Computed values

## Te (I41/acd, No. 142)
PBE results
net magnetization: 0.0 μB/atom

## AgCu2NbSe4 (I-42m)
vdW-DF-cx results
net magnetization: 0.0 μB/atom

## LuHBr2 (P63/mmc, No. 194)
HSE06 results
calculated Eg (direct): 4.71 eV

## VO2 (P21/c, No. 14)
r2SCAN+U results
density: 4.16 g/cm3
energy relative to competing phases: 15 meV atom⁻¹
experimental value: density = 4.65 g/cm³ (specific gravity)